Calculated properties

Within SevenNet-0 (machine-learned potential), Pd<sub>3</sub>Ti<sub>2</sub> [#63] is found to have an E<sub>form</sub> of -0.63 eV atom⁻¹.
Within PET-MAD-S 1.6 (machine-learned potential), a 2D sheet of Zr<sub>2</sub>Hf<sub>2</sub>S<sub>5</sub>Te<sub>3</sub> [#6] (1 layer) (remark: doubtful: it includes the strain energy of another functional's geometry) is found to have an E<sub>form</sub> of -1.51 eV atom⁻¹.
SnTi<sub>3</sub> [#139] was studied in r2SCAN, where its E<sub>form</sub> equals -0.32 eV atom⁻¹.
PtIr<sub>4</sub>V<sub>5</sub> [#123] was studied in PBEsol, where its E<sub>form</sub> equals -0.52 eV atom⁻¹.
Ni<sub>3</sub>Fe<sub>2</sub>Mn [#38] was studied in r2SCAN (remark: doubtful: it includes the strain energy of another functional's geometry), where its E<sub>form</sub> equals -0.03 eV atom⁻¹.
Within OFR2, Mn2PtPd [Pmmm] (remark: not the ground state; doubtful: it includes the strain energy of another functional's geometry) is found to have an E<sub>form</sub> of -0.33 eV atom⁻¹.
Within SevenNet-0 (machine-learned potential), post-perovskite magnesium metagermanate [#63] is found to have an E<sub>form</sub> of -2.03 eV atom⁻¹. As measured, MgGeO3 (phase not stated) has a formation enthalpy of -1208.3 kJ/mol (298 K).
Y<sub>4</sub>AsTe<sub>3</sub> [#139] was studied in rev-vdW-DF2 (remark: doubtful: it includes the strain energy of another functional's geometry), where its E<sub>form</sub> equals -1.43 eV atom⁻¹.
HfTiInAl [I4/mmm] was studied in PBEsol, where its E<sub>form</sub> equals -0.31 eV atom⁻¹.
Ga<sub>2</sub>Mg<sub>5</sub>Ba [#71] was studied in LDA (remark: doubtful: it includes the strain energy of another functional's geometry), where its E<sub>form</sub> equals -0.24 eV atom⁻¹.
Within PET-MAD-S 1.6 (machine-learned potential), Sn<sub>2</sub>CuAu [#148] is found to have an E<sub>form</sub> of -0.05 eV atom⁻¹.
Al<sub>2</sub>TiSr<sub>2</sub>BaO<sub>9</sub> [#164] was studied in OFR2 (remark: doubtful: it includes the strain energy of another functional's geometry), where its E<sub>form</sub> equals -2.90 eV atom⁻¹.
In<sub>4</sub>Au<sub>4</sub>Te<sub>7</sub>Se [#8] was studied in PBEsol, where its E<sub>form</sub> equals -0.18 eV atom⁻¹.
HgTlCl<sub>3</sub> [#62] was studied in r2SCAN, where its E<sub>form</sub> equals -0.98 eV atom⁻¹.
Within WC, Ca<sub>2</sub>RbCs<sub>3</sub>H<sub>8</sub> [#38] (remark: doubtful: it includes the strain energy of another functional's geometry) is found to have an E<sub>form</sub> of -0.36 eV atom⁻¹.
Within PBEsol, Ga<sub>2</sub>RhSr<sub>6</sub> [#189] is found to have an E<sub>form</sub> of -0.23 eV atom⁻¹.